When Au4Hg3 (R-3m) is calculated with r2SCAN meta-GGA, the heat of formation is 0.03 eV/atom.